Relaxed structures from a DFT study of these cases:
- a regular C-C bond with added H and OH near the interface of SiO2 on the polar faces of 4H-SiC (model 4)
- a regular C-C bond near the interface of SiO2 on the polar faces of 4H-SiC (model 4)

They can include metastable forms and reference structures, such as a clean host or a free molecule. Learned potentials proposed many of the starting structures, and made any amorphous part.

A periodic cell (C92H10O63Si118, charge +1, net moment 1 μB), relaxed in HSE06:
283
Lattice="11.0972 0 0 -0.4268 11.089 0 -0.2095 -0.4619 25.8273" pbc="T T T"
C 10.216 9.212 0.565
C 1.645 0.392 0.729
C 9.739 1.124 0.731
C 6.711 1.918 0.7
C 0.762 3.33 0.725
C 8.885 4.123 0.657
C 7.175 9.962 0.677
C 3.77 2.574 0.846
C 5.923 4.714 0.818
C 2.946 5.534 0.795
C -0.039 6.281 0.777
C 8.048 7.03 0.805
C 5.07 7.736 0.841
C 2.185 8.563 0.775
C 4.18 10.665 0.76
Si 6.318 0.15 1.264
Si 8.451 2.373 1.306
Si 1.683 6.791 1.321
Si 9.772 7.52 1.322
Si 0.806 9.745 1.324
Si 8.919 10.457 1.26
Si 3.35 0.841 1.391
Si 0.351 1.608 1.357
Si 2.48 3.817 1.369
Si 10.595 4.571 1.352
Si 7.627 5.304 1.387
Si 4.647 6.004 1.374
Si 6.772 8.239 1.39
Si 5.446 3.057 1.53
Si 3.843 8.971 1.53
C 6.354 0.128 3.202
C 0.368 1.599 3.245
C 8.474 2.35 3.219
C 10.607 4.558 3.246
C 1.667 6.792 3.233
C 9.769 7.524 3.228
C 0.799 9.726 3.227
C 8.914 10.46 3.186
C 3.358 0.847 3.279
C 2.494 3.813 3.268
C 7.628 5.294 3.274
C 4.66 6.017 3.276
C 6.779 8.257 3.274
C 5.48 3.06 3.363
C 3.813 8.987 3.363
Si 9.753 1.104 3.839
Si 7.205 9.986 3.848
Si 1.646 0.363 3.872
Si 6.784 1.833 3.888
Si 3.763 2.574 3.917
Si 0.787 3.324 3.874
Si 8.908 4.062 3.875
Si 5.929 4.799 3.917
Si 2.936 5.542 3.87
Si -0.048 6.291 3.851
Si 8.066 7.025 3.874
Si 5.089 7.743 3.918
Si 2.08 8.5 3.891
Si 10.187 9.24 3.851
Si 4.234 10.728 3.899
C 9.757 1.103 5.74
C -0.052 6.283 5.747
C 10.188 9.243 5.745
C 7.203 9.985 5.748
C 1.652 0.367 5.764
C 6.784 1.837 5.778
C 3.781 2.578 5.793
C 0.792 3.319 5.763
C 8.911 4.056 5.764
C 5.93 4.801 5.792
C 2.935 5.541 5.761
C 8.061 7.021 5.763
C 5.078 7.756 5.793
C 2.077 8.502 5.774
C 4.228 10.726 5.784
Si 8.061 0.608 6.394
Si 5.075 1.353 6.415
Si 2.074 2.095 6.399
Si 10.186 2.823 6.39
Si 7.212 3.564 6.403
Si 4.215 4.307 6.394
Si 1.225 5.047 6.375
Si 9.339 5.784 6.38
Si 6.354 6.527 6.403
Si 3.362 7.264 6.393
Si 0.368 8.008 6.382
Si 8.48 8.752 6.375
Si 5.503 9.489 6.405
Si 2.514 10.229 6.393
Si 10.612 10.967 6.376
C -0.053 -0.115 8.271
C 8.061 0.607 8.29
C 5.079 1.348 8.316
C 2.084 2.104 8.295
C 10.188 2.82 8.297
C 7.215 3.565 8.3
C 4.223 4.301 8.28
C 1.227 5.043 8.265
C 9.335 5.783 8.274
C 6.343 6.531 8.286
C 3.362 7.259 8.286
C 0.367 8.009 8.279
C 8.476 8.753 8.27
C 5.499 9.491 8.312
C 2.515 10.228 8.288
Si 1.659 0.379 8.884
Si 9.757 1.093 8.92
Si 6.794 1.839 8.921
Si 3.801 2.585 8.913
Si 0.793 3.331 8.907
Si 8.922 4.062 8.919
Si 5.929 4.803 8.892
Si 2.937 5.522 8.881
Si -0.053 6.27 8.877
Si 8.048 7.023 8.875
Si 5.063 7.764 8.914
Si 2.085 8.496 8.887
Si 10.18 9.253 8.876
Si 7.21 9.982 8.926
Si 4.214 10.715 8.941
C 8.044 7.029 10.744
C 1.662 0.389 10.76
C 9.751 1.084 10.827
C 6.807 1.838 10.81
C 3.824 2.583 10.817
C 0.789 3.332 10.812
C 8.928 4.069 10.83
C 5.931 4.808 10.77
C 2.938 5.5 10.762
C -0.046 6.269 10.756
C 5.055 7.766 10.815
C 2.085 8.489 10.77
C 10.182 9.259 10.755
C 7.205 9.985 10.834
C 4.207 10.713 10.867
Si 9.766 7.518 11.308
Si 0.804 9.742 11.332
Si 3.351 0.883 11.435
Si 0.359 1.594 11.391
Si 5.554 3.085 11.414
Si 2.513 3.772 11.406
Si 7.631 5.312 11.393
Si 4.633 6.023 11.384
Si 1.67 6.744 11.351
Si 6.776 8.257 11.417
Si 6.356 0.131 11.474
Si 8.504 2.345 11.466
Si 10.625 4.585 11.477
Si 3.759 8.977 11.48
Si 8.911 10.442 11.499
C 9.767 7.514 13.123
C 1.71 6.673 13.199
C 0.817 9.748 13.169
C 0.332 1.581 13.256
C 5.721 3.132 13.291
C 2.502 3.629 13.336
C 7.63 5.344 13.278
C 4.61 6.013 13.26
C 6.778 8.25 13.31
C 6.346 0.152 13.381
C 3.274 0.981 13.386
C 8.546 2.361 13.388
C 10.625 4.623 13.502
C 3.728 8.985 13.459
C 8.913 10.403 13.535
H 4.7 2.824 13.596
Si 8.13 7.051 13.809
Si 1.569 0.325 13.853
C 3.211 2.407 13.877
Si 0.744 3.271 13.933
Si 5.93 4.856 13.869
Si 2.939 5.445 13.877
Si 0.004 6.485 13.926
Si 5.087 7.711 13.916
Si 1.898 8.412 13.92
Si 10.338 9.085 13.927
Si 9.778 1.09 13.971
Si 6.869 1.866 13.995
Si 8.866 4.137 14.002
Si 4.185 10.766 13.989
Si 7.122 9.94 14.053
C 0.378 8.011 15.139
O 3.39 2.482 15.349
O 8.459 7.003 15.423
O 1.395 0.352 15.502
O 5.656 4.898 15.5
O 2.826 5.375 15.511
O 5.365 7.496 15.528
O 10.003 1.232 15.614
O 6.974 1.924 15.631
O 0.935 2.94 15.601
O 8.606 4.37 15.625
O 4.24 10.685 15.624
H 2.499 2.816 15.728
H 4.142 3.033 15.652
O 6.741 9.854 15.676
Si 0.404 1.46 16.178
H 0.382 8.063 16.221
Si 8.473 5.765 16.473
Si 5.617 6.21 16.49
Si 5.442 10.21 16.617
Si 2.904 5.516 17.124
Si 6.737 1.844 17.225
O 7.052 6.03 17.265
O 9.798 5.744 17.381
O 5.479 2.836 17.499
O 1.448 6.1 17.522
O 4.312 6.273 17.456
O 6.269 0.354 17.563
O 0.544 1.429 17.753
O 3.22 4.098 17.849
O 4.852 9.202 17.758
O 7.989 2.058 18.231
Si -0.022 6.215 18.235
Si 4.485 3.417 18.639
O -0.347 7.768 18.56
O 10.494 10.377 19.142
Si 0.23 0.863 19.239
Si 4.572 9.613 19.319
O 3.936 -0.265 19.474
O 3.748 2.28 19.458
O 0.052 5.241 19.541
O 5.437 4.288 19.626
Si -0.024 8.947 19.621
O 10.106 1.768 19.804
Si 8.489 1.97 19.794
O 1.575 9.004 19.756
O 5.957 9.978 20.005
O 1.589 0.95 20.107
Si 3.207 0.974 20.198
O 2.241 6.465 20.224
O 4.015 8.355 20.177
O 7.935 3.379 20.407
Si 2.519 8.016 20.622
O 7.934 0.757 20.721
Si 1.077 5.457 20.762
Si 6.452 3.895 20.851
O 8.255 9.288 20.952
O 10.563 8.481 21.081
Si 7.054 10.339 21.094
O 1.796 4.158 21.406
O 5.796 2.613 21.573
O 8.564 6.76 21.735
O 3.645 1.111 21.757
O 6.538 5.157 21.848
Si 9.148 8.265 21.81
O 0.382 6.183 22.025
O 2.137 8.204 22.197
Si 4.576 2.187 22.52
O 6.533 10.066 22.606
Si 7.476 6.111 22.751
O 3.796 3.541 22.93
Si 2.437 4.372 22.901
Si 1.376 7.023 23.025
O 2.591 5.951 23.3
O 6.623 7.38 23.376
O 9.195 8.569 23.412
Si 6.234 8.945 23.744
O 5.207 1.575 23.884
O 8.213 5.173 23.889
O 4.63 9.035 23.97
O 0.966 1.423 24.131
O 7.658 2.552 24.068
O 10.124 3.281 24.109
O 1.49 3.901 24.091
O -0.011 10.055 24.091
O 2.967 -0.339 24.167
O 0.33 7.466 24.175
Si 10.379 8.68 24.525
Si 8.649 3.741 24.59
Si 1.469 0.005 24.701
Si 0.468 2.846 24.706
Si 6.273 2.287 24.877
Si 3.46 9.628 24.899
O 7.027 9.453 25.064
O 5.748 3.841 25.246
O 2.446 8.337 25.231
H 9.54 0.676 25.46
H 2.768 5.08 25.532
H -0.248 5.807 25.511
H 7.801 6.561 25.542
H 3.63 2.121 25.581
H 4.798 7.284 25.577

A periodic cell (C92H10O63Si118), relaxed in HSE06:
283
Lattice="11.0972 0 0 -0.4268 11.089 0 -0.2095 -0.4619 25.8273" pbc="T T T"
C 10.215 9.208 0.571
C 1.642 0.388 0.73
C 9.734 1.119 0.73
C 6.704 1.913 0.7
C 0.758 3.326 0.723
C 8.879 4.116 0.661
C 7.17 9.961 0.682
C 3.766 2.571 0.845
C 5.917 4.71 0.816
C 2.942 5.53 0.792
C -0.045 6.277 0.777
C 8.044 7.028 0.807
C 5.066 7.733 0.842
C 2.18 8.559 0.781
C 4.175 10.661 0.764
Si 6.312 0.148 1.269
Si 8.444 2.368 1.306
Si 1.678 6.787 1.321
Si 9.768 7.516 1.323
Si 0.802 9.742 1.328
Si 8.916 10.453 1.262
Si 3.346 0.838 1.391
Si 0.347 1.605 1.355
Si 2.475 3.814 1.366
Si 10.59 4.566 1.35
Si 7.622 5.3 1.385
Si 4.643 6.001 1.373
Si 6.768 8.237 1.391
Si 5.442 3.054 1.53
Si 3.839 8.967 1.533
C 6.35 0.128 3.204
C 0.364 1.597 3.242
C 8.47 2.348 3.217
C 10.603 4.556 3.243
C 1.664 6.789 3.231
C 9.766 7.522 3.227
C 0.796 9.724 3.228
C 8.911 10.459 3.186
C 3.356 0.846 3.278
C 2.491 3.811 3.264
C 7.624 5.293 3.271
C 4.657 6.016 3.273
C 6.777 8.256 3.273
C 5.478 3.059 3.361
C 3.811 8.985 3.364
Si 9.749 1.103 3.839
Si 7.202 9.985 3.849
Si 1.643 0.362 3.871
Si 6.781 1.832 3.889
Si 3.761 2.573 3.916
Si 0.784 3.323 3.872
Si 8.904 4.061 3.874
Si 5.926 4.798 3.917
Si 2.934 5.541 3.869
Si -0.051 6.29 3.85
Si 8.063 7.024 3.875
Si 5.088 7.742 3.92
Si 2.077 8.498 3.89
Si 10.184 9.238 3.851
Si 4.232 10.727 3.901
C 9.753 1.103 5.736
C -0.054 6.284 5.742
C 10.185 9.243 5.741
C 7.201 9.986 5.746
C 1.65 0.366 5.758
C 6.783 1.838 5.776
C 3.781 2.578 5.788
C 0.79 3.32 5.756
C 8.908 4.057 5.76
C 5.93 4.801 5.789
C 2.935 5.541 5.754
C 8.059 7.021 5.761
C 5.078 7.755 5.792
C 2.076 8.501 5.769
C 4.228 10.726 5.781
Si 8.058 0.609 6.397
Si 5.076 1.353 6.415
Si 2.074 2.096 6.393
Si 10.184 2.823 6.387
Si 7.21 3.564 6.406
Si 4.216 4.308 6.392
Si 1.225 5.048 6.37
Si 9.338 5.784 6.38
Si 6.353 6.526 6.407
Si 3.363 7.263 6.391
Si 0.366 8.01 6.38
Si 8.477 8.753 6.376
Si 5.502 9.489 6.408
Si 2.514 10.229 6.389
Si 10.608 10.968 6.372
C -0.057 -0.112 8.258
C 8.057 0.611 8.29
C 5.082 1.349 8.312
C 2.086 2.108 8.28
C 10.186 2.822 8.286
C 7.214 3.567 8.3
C 4.226 4.304 8.274
C 1.229 5.047 8.254
C 9.335 5.785 8.27
C 6.342 6.529 8.288
C 3.365 7.259 8.278
C 0.368 8.013 8.27
C 8.473 8.756 8.265
C 5.5 9.491 8.311
C 2.518 10.229 8.278
Si 1.657 0.381 8.867
Si 9.754 1.096 8.92
Si 6.793 1.844 8.935
Si 3.804 2.587 8.903
Si 0.793 3.335 8.894
Si 8.922 4.063 8.921
Si 5.928 4.8 8.903
Si 2.939 5.523 8.879
Si -0.049 6.276 8.872
Si 8.049 7.025 8.877
Si 5.064 7.764 8.919
Si 2.089 8.496 8.881
Si 10.178 9.258 8.872
Si 7.21 9.986 8.934
Si 4.216 10.716 8.941
C 1.657 0.39 10.728
C -0.039 6.277 10.742
C 8.046 7.033 10.74
C 10.18 9.266 10.741
C 9.748 1.09 10.816
C 6.805 1.849 10.827
C 3.823 2.584 10.793
C 0.786 3.338 10.782
C 8.931 4.071 10.822
C 5.931 4.802 10.783
C 2.945 5.5 10.755
C 5.058 7.768 10.816
C 2.093 8.488 10.754
C 7.208 9.994 10.837
C 4.21 10.719 10.863
Si 1.678 6.744 11.349
Si 9.772 7.526 11.3
Si 0.808 9.742 11.305
Si 3.338 0.888 11.402
Si 0.358 1.601 11.373
Si 5.536 3.081 11.444
Si 2.507 3.765 11.383
Si 7.639 5.314 11.395
Si 4.636 6.024 11.394
Si 6.781 8.265 11.421
Si 6.358 0.141 11.487
Si 8.515 2.348 11.489
Si 10.63 4.594 11.465
Si 3.762 8.983 11.481
Si 8.917 10.455 11.515
C 9.782 7.533 13.111
C 0.841 9.751 13.124
C 0.348 1.597 13.208
C 1.732 6.672 13.196
C 3.295 1.035 13.332
C 5.711 3.134 13.338
C 2.55 3.602 13.294
C 7.653 5.351 13.269
C 4.616 6.011 13.267
C 6.785 8.261 13.309
C 6.345 0.171 13.391
C 8.571 2.367 13.408
C 10.649 4.643 13.443
C 3.734 8.999 13.455
C 8.926 10.421 13.537
Si 1.528 0.327 13.843
H 4.771 2.875 13.83
Si 8.146 7.065 13.8
C 3.157 2.391 13.872
Si 5.958 4.873 13.886
Si 2.947 5.426 13.9
Si 0.018 6.494 13.907
Si 5.092 7.722 13.919
Si 1.907 8.421 13.908
Si 10.354 9.111 13.922
Si 6.901 1.88 14.037
Si 0.713 3.264 13.962
Si 8.899 4.145 14.005
Si 4.18 10.781 14.001
Si 9.843 1.106 14.057
Si 7.135 9.957 14.063
H 3.317 2.441 14.959
C 0.391 8.024 15.12
O 1.321 0.206 15.425
O 8.472 7.036 15.411
O 5.741 4.956 15.506
O 2.865 5.368 15.524
O 5.372 7.531 15.53
O 10.186 1.234 15.615
O 0.742 3.077 15.555
O 8.641 4.415 15.618
O 4.242 10.707 15.626
O 7.022 1.939 15.669
O 6.742 9.878 15.681
H 0.398 8.09 16.2
Si 0.732 1.537 16.31
Si 8.501 5.805 16.47
Si 5.657 6.251 16.495
Si 5.444 10.247 16.623
O 2.338 1.757 16.864
Si 2.942 5.521 17.132
Si 6.783 1.87 17.271
O 7.092 6.091 17.28
H 2.418 2.577 17.353
O 9.83 5.8 17.373
O 1.488 6.129 17.522
O 4.348 6.295 17.452
O 6.271 0.383 17.576
O 5.584 2.91 17.577
O 0.087 1.413 17.803
O 4.854 9.223 17.752
O 3.251 4.164 17.962
Si 0.017 6.242 18.23
O 8.023 2.039 18.308
O -0.303 7.789 18.589
Si 4.542 3.454 18.676
Si 0.147 0.883 19.287
Si 4.58 9.623 19.315
O 10.453 10.375 19.287
O 3.958 -0.252 19.488
O 3.828 2.308 19.505
O 0.078 5.256 19.532
O 5.448 4.347 19.692
Si -0.023 8.955 19.677
O 1.576 9.04 19.821
Si 8.485 1.972 19.879
O 1.592 1.001 20.03
O 10.085 1.755 20.042
O 5.984 9.932 19.994
Si 3.201 0.999 20.162
O 2.25 6.487 20.242
O 4.019 8.368 20.181
O 7.923 3.387 20.481
Si 2.529 8.035 20.645
O 7.86 0.764 20.781
Si 1.094 5.461 20.757
Si 6.44 3.904 20.905
O 8.27 9.302 20.994
O 10.567 8.426 21.122
Si 7.042 10.329 21.106
O 1.823 4.163 21.399
O 5.769 2.623 21.613
O 3.604 1.109 21.749
O 8.539 6.756 21.761
Si 9.143 8.254 21.834
O 6.512 5.149 21.928
O 0.399 6.158 22.041
O 2.155 8.198 22.228
Si 4.539 2.165 22.526
O 6.501 10.039 22.61
Si 7.469 6.106 22.791
Si 2.425 4.369 22.908
O 3.76 3.506 22.988
Si 1.385 7.012 23.034
O 2.602 5.942 23.322
O 6.62 7.368 23.432
O 9.185 8.552 23.44
Si 6.223 8.935 23.76
O 5.185 1.549 23.892
O 8.227 5.17 23.919
O 4.62 9.013 23.988
O 0.983 1.424 24.133
O 7.638 2.546 24.071
O 10.101 3.234 24.115
O 1.438 3.925 24.081
O -0.019 10.053 24.097
O 2.964 -0.348 24.169
O 0.333 7.46 24.181
Si 10.381 8.671 24.532
Si 8.639 3.724 24.596
Si 1.467 0 24.701
Si 0.457 2.839 24.702
Si 6.252 2.275 24.872
Si 3.453 9.62 24.905
O 7.015 9.474 25.07
O 5.734 3.832 25.245
O 2.439 8.333 25.24
H 9.534 0.671 25.459
H 2.764 5.079 25.529
H -0.254 5.804 25.51
H 7.799 6.562 25.544
H 3.625 2.118 25.58
H 4.793 7.282 25.578

A periodic cell (C92H10O63Si118), relaxed in HSE06:
283
Lattice="11.0972 0 0 -0.4268 11.089 0 -0.2095 -0.4619 25.8273" pbc="T T T"
C 10.214 9.209 0.567
C 1.642 0.39 0.732
C 9.735 1.122 0.733
C 6.706 1.917 0.702
C 0.759 3.328 0.728
C 8.882 4.122 0.664
C 7.172 9.959 0.681
C 3.766 2.572 0.849
C 5.919 4.712 0.821
C 2.942 5.532 0.797
C -0.044 6.279 0.78
C 8.043 7.029 0.808
C 5.066 7.734 0.845
C 2.182 8.562 0.778
C 4.177 10.663 0.763
Si 6.314 0.149 1.269
Si 8.446 2.372 1.311
Si 1.679 6.789 1.325
Si 9.767 7.518 1.325
Si 0.802 9.743 1.328
Si 8.916 10.455 1.264
Si 3.346 0.839 1.395
Si 0.347 1.606 1.36
Si 2.476 3.815 1.374
Si 10.592 4.568 1.357
Si 7.623 5.303 1.392
Si 4.642 6.003 1.379
Si 6.767 8.238 1.396
Si 5.442 3.055 1.534
Si 3.839 8.97 1.535
C 6.347 0.128 3.204
C 0.361 1.597 3.247
C 8.466 2.349 3.221
C 10.601 4.556 3.249
C 1.661 6.79 3.235
C 9.762 7.522 3.229
C 0.793 9.724 3.228
C 8.908 10.459 3.187
C 3.352 0.846 3.281
C 2.488 3.811 3.271
C 7.621 5.292 3.277
C 4.653 6.016 3.278
C 6.773 8.256 3.277
C 5.474 3.059 3.366
C 3.807 8.986 3.366
Si 9.745 1.102 3.844
Si 1.64 0.362 3.877
Si 6.777 1.832 3.895
Si 3.757 2.572 3.924
Si 0.781 3.322 3.881
Si 8.9 4.06 3.881
Si 5.921 4.797 3.924
Si 2.93 5.54 3.877
Si -0.055 6.289 3.856
Si 8.059 7.024 3.88
Si 5.083 7.741 3.925
Si 2.073 8.498 3.895
Si 10.18 9.238 3.855
Si 7.199 9.985 3.853
Si 4.228 10.728 3.906
C 9.745 1.102 5.739
C -0.06 6.282 5.746
C 10.179 9.242 5.743
C 7.194 9.985 5.748
C 1.644 0.366 5.764
C 6.774 1.837 5.782
C 3.773 2.577 5.797
C 0.784 3.317 5.764
C 8.901 4.055 5.765
C 5.921 4.798 5.796
C 2.928 5.539 5.763
C 8.051 7.019 5.765
C 5.07 7.753 5.795
C 2.069 8.5 5.773
C 4.221 10.726 5.787
Si 8.05 0.609 6.404
Si 5.066 1.353 6.428
Si 2.067 2.095 6.409
Si 10.176 2.821 6.394
Si 7.202 3.563 6.413
Si 4.207 4.304 6.406
Si 1.216 5.045 6.38
Si 9.331 5.783 6.385
Si 6.344 6.523 6.412
Si 3.354 7.262 6.399
Si 0.359 8.007 6.386
Si 8.47 8.752 6.379
Si 5.495 9.487 6.411
Si 2.505 10.227 6.397
Si 10.601 10.967 6.377
C -0.068 -0.116 8.262
C 8.045 0.61 8.297
C 5.068 1.349 8.326
C 2.076 2.104 8.299
C 10.174 2.818 8.291
C 7.203 3.565 8.306
C 4.214 4.297 8.29
C 1.217 5.041 8.264
C 9.324 5.783 8.273
C 6.331 6.526 8.291
C 3.352 7.258 8.284
C 0.356 8.008 8.276
C 8.463 8.755 8.266
C 5.489 9.487 8.309
C 2.505 10.227 8.284
Si 1.643 0.375 8.881
Si 9.745 1.092 8.925
Si 6.779 1.844 8.945
Si 3.791 2.583 8.943
Si 0.778 3.328 8.909
Si 8.912 4.061 8.925
Si 5.918 4.797 8.913
Si 2.927 5.521 8.89
Si -0.062 6.27 8.88
Si 8.038 7.025 8.877
Si 5.053 7.761 8.921
Si 2.074 8.495 8.891
Si 10.168 9.254 8.877
Si 7.197 9.983 8.934
Si 4.206 10.71 8.946
C 1.637 0.38 10.739
C 8.034 7.036 10.737
C 10.167 9.26 10.746
C 9.738 1.083 10.823
C 6.791 1.849 10.837
C 0.763 3.328 10.796
C 8.917 4.071 10.825
C 5.923 4.802 10.791
C 2.928 5.5 10.759
C -0.056 6.269 10.752
C 5.044 7.761 10.813
C 2.072 8.489 10.765
C 7.19 9.989 10.835
C 3.805 2.578 10.851
C 4.199 10.704 10.854
Si 9.758 7.522 11.303
Si 0.786 9.74 11.333
Si 3.32 0.846 11.435
Si 0.348 1.59 11.397
Si 2.472 3.778 11.419
Si 7.631 5.322 11.394
Si 4.622 6.021 11.397
Si 1.662 6.743 11.355
Si 6.763 8.261 11.421
Si 6.34 0.136 11.488
Si 8.504 2.347 11.479
Si 5.538 3.091 11.48
Si 10.612 4.585 11.483
Si 3.748 8.974 11.481
Si 8.898 10.443 11.504
C 9.773 7.526 13.112
H 4.14 2.642 13.193
C 1.712 6.67 13.197
C 0.791 9.734 13.164
C 3.197 0.889 13.338
C 0.327 1.57 13.253
C 2.406 3.639 13.317
C 7.674 5.395 13.259
C 4.613 6.005 13.268
C 6.766 8.261 13.312
C 6.33 0.175 13.391
C 8.589 2.364 13.39
C 5.849 3.195 13.369
C 3.718 8.982 13.443
C 10.611 4.632 13.484
C 8.898 10.4 13.524
C 3.285 2.405 13.762
Si 8.145 7.084 13.801
Si 1.552 0.308 13.861
Si 6.004 4.923 13.877
Si 2.931 5.407 13.877
Si 0.003 6.482 13.914
Si 5.068 7.718 13.919
Si 1.888 8.408 13.909
Si 10.33 9.084 13.925
Si 9.791 1.078 13.976
Si 6.932 1.876 14.017
Si 0.716 3.273 13.951
Si 8.873 4.159 13.999
Si 4.143 10.776 13.98
Si 7.105 9.955 14.054
H 5.101 3.046 14.151
O 3.679 2.494 15.109
C 0.369 8.007 15.135
O 8.463 7.042 15.416
O 1.386 0.358 15.508
O 5.779 5 15.498
O 2.839 5.403 15.509
O 5.339 7.555 15.54
O 9.997 1.171 15.619
O 7.054 1.91 15.649
H 2.97 2.86 15.645
O 0.816 2.969 15.594
O 8.611 4.411 15.622
O 4.209 10.629 15.613
O 6.742 9.88 15.682
Si 0.4 1.483 16.165
H 0.38 8.055 16.216
Si 8.481 5.807 16.471
Si 5.65 6.274 16.5
Si 5.422 10.214 16.605
Si 2.937 5.505 17.113
Si 6.768 1.841 17.23
O 7.084 6.12 17.297
O 9.818 5.776 17.371
O 6.203 0.378 17.548
O 1.483 6.105 17.533
O 4.339 6.276 17.46
O 5.616 2.915 17.568
O 0.527 1.441 17.749
O 4.873 9.198 17.768
O 3.245 4.106 17.87
O 8.043 1.962 18.236
Si 0.007 6.225 18.221
Si 4.526 3.438 18.627
O -0.315 7.778 18.567
Si 0.248 0.879 19.232
O 10.517 10.387 19.162
Si 4.59 9.618 19.32
O 3.815 2.268 19.434
O 3.942 -0.276 19.481
O 0.068 5.255 19.535
Si -0.003 8.955 19.628
O 5.411 4.324 19.676
O 10.132 1.771 19.842
Si 8.512 1.952 19.798
O 1.595 9.01 19.78
O 5.969 10.001 20.01
O 1.616 0.975 20.088
Si 3.232 0.988 20.176
O 2.266 6.47 20.243
O 4.04 8.364 20.196
O 7.931 3.37 20.377
Si 2.543 8.021 20.635
O 7.964 0.757 20.762
Si 6.458 3.895 20.849
Si 1.091 5.462 20.754
O 8.254 9.276 20.958
O 10.574 8.487 21.088
Si 7.065 10.342 21.103
O 1.8 4.159 21.407
O 5.822 2.611 21.588
O 3.654 1.124 21.746
O 8.582 6.755 21.747
Si 9.159 8.263 21.811
O 6.564 5.144 21.866
O 0.392 6.184 22.023
O 2.154 8.203 22.213
Si 4.586 2.192 22.513
O 6.537 10.061 22.613
Si 7.491 6.109 22.759
O 3.808 3.547 22.927
Si 2.443 4.369 22.899
Si 1.382 7.021 23.026
O 2.591 5.944 23.313
O 6.63 7.375 23.383
O 9.198 8.569 23.415
Si 6.237 8.939 23.748
O 5.204 1.577 23.887
O 8.225 5.178 23.907
O 4.633 9.03 23.977
O 0.956 1.415 24.136
O 7.659 2.554 24.077
O 10.126 3.282 24.115
O 1.502 3.885 24.091
O -0.005 10.047 24.095
O 2.969 -0.338 24.171
O 0.331 7.459 24.176
Si 10.381 8.673 24.527
Si 8.651 3.741 24.599
Si 1.469 0.001 24.705
Si 0.47 2.843 24.708
Si 6.27 2.288 24.878
Si 3.46 9.626 24.902
O 7.027 9.449 25.069
O 5.745 3.841 25.249
O 2.444 8.337 25.234
H 9.535 0.675 25.462
H 2.764 5.077 25.534
H -0.253 5.804 25.513
H 7.795 6.56 25.546
H 3.626 2.12 25.584
H 4.794 7.282 25.581
